Within r²SCAN, O5Se2Zn (#15) (remark: without LO-TO splitting) is found to have an ω_max(Γ) of 868 cm⁻¹.

Within HSE06 + SOC, mobile holes (h⁺) in AgGaMg2Se4 (#121) is found to have a thermopower at 600 K for a doping level of 1e+18 cm⁻³ of 707 μV/K, a thermopower at 600 K for a doping level of 1e+19 cm⁻³ of 509 μV/K, a thermopower at 600 K for a doping level of 1e+20 cm⁻³ of 317 μV/K and a thermopower at 600 K for a doping level of 1e+21 cm⁻³ of 149 μV/K.